[PW91] L12 AuAg₃: DOS within ~0.2 eV of E_F = 0.276 states/eV per atom
[DFT (PBEsol)] (001)-oriented B1 calcium selenide surface, thickness t = 14.7 Å: ionization potential = 4.8 eV